trigonal As₃Ga₅InP₃ (P3m1, No. 156) / WC / directionally averaged hole effective mass (harmonic mean): 0.077 m0